Calculated properties

formula  system  theory  remark  distance from the attacked Si to the leaving C [Å]  distance from the attacked Si to the molecule's O [Å]  distance from the molecule's O to the transferred H [Å]  distance from the leaving C to the transferred H [Å]
hydrogenated amorphous silicon carbonitride (SiCN:H) with 39% H (modelled as Si36N22C28H54)  reaction Si-C + H2O → Si-OH + H-C of one molecule with one Si-C bond, at one 1.91 Å bond picked for a low transition state, with the attacked Si bonded to 1 N and 3 C, and the leaving C to 4 Si at angles of 99°, 102° and 108° to the bond, at the transition state  r2SCAN+rVV10  the glass is a bond-switching model; other bonds change too; the highest of 3 saddles  2.52  1.75  0.97  2.55